{"compound": "an isolated pair of neutral Li and F atoms", "system": "lowest electronic state found", "method": "scalar-relativistic r²SCAN", "highest occupied orbital eigenvalue εH at 0.05 Å [eV]": -4.59, "highest occupied orbital eigenvalue εH at 0.07 Å [eV]": -4.47, "highest occupied orbital eigenvalue εH at 0.1 Å [eV]": -4.27, "highest occupied orbital eigenvalue εH at 0.125 Å [eV]": -4.08, "highest occupied orbital eigenvalue εH at 0.15 Å [eV]": -3.93, "highest occupied orbital eigenvalue εH at 0.2 Å [eV]": -3.74}